Computed values

crystal & symmetry & theory & Sn–Se nearest-neighbor distance [Å] & Ag–Se nearest-neighbor distance [Å] & Cd–Se nearest-neighbor distance [Å] & Sn–Te nearest-neighbor distance [Å] \\
\hline
Ag2CdSnTe2Se2 & Fmm2 & r2SCAN+rVV10 & 2.59 & 2.62 & 2.69 & 2.76 \\